one Pt atom on free-standing monolayer 1T-PtS2 with two S vacancies, one in each face and as close as they can be; HSE06+rVV10 on r2SCAN+rVV10 geometries (remark: the same calculation in r2SCAN+rVV10 missed its lab check; the empty opening is metastable); Eb at the lowest-energy site, relative to the free atom (positive = bound): 5.72 eV; ETS − E_free atom for penetration through the sheet: -3.14 eV; ΔE_min (ref. adatom on pristine sheet): -2.60 eV; relative energy of the pass-through transition state (zero: adatom on pristine sheet): -0.02 eV
wet-etch step in which aqueous Cl⁻ breaks the Ge-O bond of Ge(OH)₃-OSiH₃ (cluster model for SiGe oxide), 3 further explicit waters, etchant at 1 mol/L, associative path; ωB97M-V/C-PCM//B3LYP-D4 (remark: this method missed its lab check); ΔG‡ at 25 °C (maximum rise in G from the reactants or any prior minimum): 85.2 kJ mol⁻¹; common logarithm of the transition-state theory (TST) rate per bond per second in 1 molar etchant at 25 °C: -2.1
aqueous half-reaction [Sb(OH)5(H2O)] + 2 H⁺ + 2 e⁻ ⇌ [Sb(OH)3] + 3 H2O; ωB97M-V/SMD//B3LYP-D4 with 12 explicit outer waters plus a DLPNO-CCSD(T) correction found without them (remark: the method's mean absolute error on like measurements is 0.09 V); standard reduction potential vs. SHE: 0.56 V
Si-N bond-breaking step in wet etching of hydrogen-rich nitride or polysilazane by aqueous HF₂⁻ (cluster model SiH₂(NH₂)-NHSiH₃), 3 further explicit waters, etchant at 1 mol/L, associative path; PBE0-D3(BJ)/SMD//B3LYP-D4 (remark: this method missed its lab check); Gibbs free energy of the reactant complex relative to the separated reactants at 25 °C: 21.0 kJ mol⁻¹; ΔG_TS1 relative to the sum of the isolated reactants (Si–F bond making, T = 25 °C): 38.7 kJ mol⁻¹; G(first intermediate, adduct) − G(separated reactants) at 25 °C: -31.0 kJ mol⁻¹; ΔG(separated reactants → transition state 2) for forming the Si–F bond at 25 °C: 16.4 kJ mol⁻¹; G(INT2, adduct) − G(separated reactants) at 25 °C: -5.2 kJ mol⁻¹; Gibbs free energy of TS3 (H transfer) relative to the separated reactants at 25 °C: 3.0 kJ mol⁻¹
gas-phase reaction Al(C2H5)I2 → AlI2 + C2H5; optB88-vdW//PBE0-D3(BJ) (remark: not checked against measurements); molar reaction enthalpy at 298 K: 285.0 kJ mol⁻¹
Ir_4 cluster adsorbed on W(110), lowest form found, unreacted with the surface; PBEsol (remark: the same calculation in r2SCAN+rVV10 missed its lab check); average adatom–adatom binding energy per atom of the cluster, isolated-adatom reference (positive = attractive): 0.23 eV; energy to remove one atom from the cluster as an isolated adatom: 0.45 eV; formation energy per metal atom (reference: bulk metal): -0.28 eV; average binding energy per atom of the supported cluster, free-atom reference (positive = bound): 8.65 eV; ΔE of fission into supported clusters of size 2 and 2: 0.77 eV
interstitial O in a stack with an a-HfO₂ dielectric and Pt(111) top and bottom electrodes, 1.9 Å from the electrode's outer plane at interface 2, 9.9×10¹³ per cm²; LAK (remark: one site in one model; includes a wider rearrangement of the stack; run without spin; not checked against measurements); formation energy with the electron reservoir at the electrode Fermi level and O₂ molecules as the atomic reservoir: -1.46 eV
Br-terminated Si(100)-(2×1) (one Br per dimer atom), surface Si atom (bonded to Br and 3 Si; 2.1 Å below the surface's top heavy atom; one of 8 alike); HSE06 ΔSCF on r2SCAN+rVV10 geometries (remark: its lab check passed, but had no case like this); Si 2p3/2 binding energy (referenced to the vacuum level, calibrated to one measured line): 105.58 eV; Si 2p3/2 relative binding energy (substrate line set to zero): 0.77 eV
CH₃C(CH₂)CH₃* → CH₃C(CH)CH₃* + H* on Ir(111); r2SCAN+rVV10//rev-vdW-DF2 (remark: the same calculation in rev-vdW-DF2 missed its lab check); activation energy from the adsorbed reactant: 0.18 eV; ETS − E(gas-phase reactant): -1.38 eV
bare Ru(0001) slab, (1-ethyl-1,4-cyclohexadiene)(ethylbenzene)ruthenium adsorbed on a full inhibitor layer of acetic acid (bound by AcOH → C2H3O2* + ½ H2; 7.6 per nm²), less one molecule per cell,, 1.57 nm² cell, gas at 10 Pa; transition-state theory on rev-vdW-DF2//r2SCAN+rVV10 (remark: not checked against measurements; with estimated vibrations); log10 θ_mol,eq (fractional, non-reactive) at 250 °C: -11.1
In-Ga-Zn oxide (amorphous, 3:1:1 metal atomic ratio), O atom (bonded to 3 In and 1 Ga; 3.03 Å from the defect) at interstitial H (charge -1; as H on metal; nearest metals In at 1.8 Å, Zn at 1.9 Å, Ga at 2.7 Å, In at 2.9 Å and In at 3.3 Å); LAK on r2SCAN geometries (remark: such values missed their lab check; a learned potential made the glass; usually not the lowest form at this charge; the sign means little, as η is near 1); nuclear quadrupole coupling constant C_Q of ¹⁷O: -1.95 MHz
Ta [Im-3m, cubic], in hydrostatic tension; RPBE (remark: past the first instability in r2SCAN); hydrostatic stress σh (tension positive) at 8% average linear strain: 27.8 GPa; hydrostatic stress σh (tension positive) at 10% average linear strain: 30.8 GPa; hydrostatic stress σh (tension positive) at 12% average linear strain: 32.8 GPa; hydrostatic stress σh (tension positive) at 14% average linear strain: 33.9 GPa; hydrostatic stress σh (tension positive) at 16% average linear strain: 34.4 GPa; hydrostatic stress σh (tension positive) at 18% average linear strain: 34.3 GPa